First-principles data

Gd2BaSe3 (P-3m1) by r2SCAN meta-GGA (remark: not the ground state) → softest optical mode frequency at q = 0 (negative if unstable) 74.48 cm-1
Ni5PbGe (P4/mmm) by HSEsol → softest optical mode frequency at q = 0 (negative if unstable) 98.32 cm-1
AuK2 (P6/mmm) by HSE06 hybrid DFT → softest optical mode frequency at q = 0 (negative if unstable) -55.81 cm-1
IrCoRuNb (F-43m) by DFT (PBEsol) → softest optical mode frequency at q = 0 (negative if unstable) 36.51 cm-1
Co2Pt2GeSi3 (Pm) by MACE-MPA-0 (machine-learned potential) → softest optical mode frequency at q = 0 (negative if unstable) 67.24 cm-1
Cu2Mg2Sr (I4/mmm) by DFT (PBEsol) → softest optical mode frequency at q = 0 (negative if unstable) 107.9 cm-1
Co6WTa (Pmm2) by EAM (force field) → softest optical mode frequency at q = 0 (negative if unstable) 51.05 cm-1
ordered Mo0.5W0.5O3 (P4mm), -2% (001) biaxial strain by DFT (PBEsol) → softest optical mode frequency at q = 0 (negative if unstable) -457.2 cm-1
V2NbSb (Ama2) by DFT (PBEsol) → softest optical mode frequency at q = 0 (negative if unstable) 110.5 cm-1
Sn3Cu3Pd4Ni2 (P3m1) by PET-OMat-S (machine-learned potential) → softest optical mode frequency at q = 0 (negative if unstable) 23.01 cm-1
AgY2Mg (Fm-3m) by PET-OMat-S (machine-learned potential) → softest optical mode frequency at q = 0 (negative if unstable) 71.11 cm-1
BiLiCa (P63/mmc) by rev-vdW-DF2 → softest optical mode frequency at q = 0 (negative if unstable) -71.69 cm-1
Al7InN2As6 (Pmm2) by PET-OMAD-S (machine-learned potential) → softest optical mode frequency at q = 0 (negative if unstable) 22.33 cm-1
Sn2AgAuPd (P3m1) by DFT (PBEsol) → softest optical mode frequency at q = 0 (negative if unstable) 46.22 cm-1
Pt2Hf (I4/mmm) by DFT (PBEsol) → softest optical mode frequency at q = 0 (negative if unstable) 89.88 cm-1
RuMgO4 (I41/a) by SevenNet-0 (machine-learned potential) → softest optical mode frequency at q = 0 (negative if unstable) -93.08 cm-1
Be4KAs3 (P4/mmm) by DFT (PBEsol) → softest optical mode frequency at q = 0 (negative if unstable) 69.73 cm-1
GaMnHf (I4mm) by MACE-MPA-0 (machine-learned potential) (remark: doubtful: it relaxed to a cell whose proportions differ from the given one's by over 8%) → softest optical mode frequency at q = 0 (negative if unstable) 88.33 cm-1
Au9MnTi2 (P4/mmm) by r2SCAN meta-GGA → softest optical mode frequency at q = 0 (negative if unstable) -25.29 cm-1
InPd2Hf (P4/mmm), +1.6% (001) biaxial strain by MACE-MPA-0 (machine-learned potential) → softest optical mode frequency at q = 0 (negative if unstable) 70.72 cm-1
NbAu3SeTe3 (R3m) by MACE-MPA-0+D3(BJ) (machine-learned potential) → softest optical mode frequency at q = 0 (negative if unstable) 16.54 cm-1
Li3AgCl4 (R3m) by DFT (PBEsol) → softest optical mode frequency at q = 0 (negative if unstable) 22.64 cm-1, average high-frequency dielectric constant 2.875, orientationally averaged refractive index in the long-wavelength limit 1.696, optical anisotropy Δn (ne − no) -0.007
Al5Mo (R32) by EAM (force field) (remark: doubtful: it relaxed to a cell whose proportions differ from the given one's by over 8%) → softest optical mode frequency at q = 0 (negative if unstable) 71.56 cm-1
Mn2Ag (I4/mmm) by MACE-MPA-0 (machine-learned potential) (remark: not the ground state) → softest optical mode frequency at q = 0 (negative if unstable) 94.69 cm-1
NiAs-type TiSe by HSE06 hybrid DFT → softest optical mode frequency at q = 0 (negative if unstable) 177.4 cm-1
PbSrBa2Te4 (P2/m) by DFT (PBEsol) → softest optical mode frequency at q = 0 (negative if unstable) 35.90 cm-1
C23H11F5O2S2 (P-1), P = 0.5 GPa by PET-OMat-S+D3(BJ) (machine-learned potential) → softest optical mode frequency at q = 0 (negative if unstable) 32.42 cm-1
C12H30I4N2 (C2/m), P = 3 GPa by r2SCAN meta-GGA → softest optical mode frequency at q = 0 (negative if unstable) 22.07 cm-1, average high-frequency dielectric constant 3.748, orientationally averaged refractive index in the long-wavelength limit 1.936
RbBe4As3 (P4/mmm) by DFT (PBEsol) → softest optical mode frequency at q = 0 (negative if unstable) 62.16 cm-1
IrNaF6 (R-3m) by SevenNet-0 (machine-learned potential) → softest optical mode frequency at q = 0 (negative if unstable) -82.60 cm-1
semseyite (Pb9Sb8S21), applied [100]–[010] shear of +3.38% by DFT (PBEsol) → softest optical mode frequency at q = 0 (negative if unstable) 11.24 cm-1
Ag2CuIn2 (I4mm) by DFT (PBEsol) → softest optical mode frequency at q = 0 (negative if unstable) 60.17 cm-1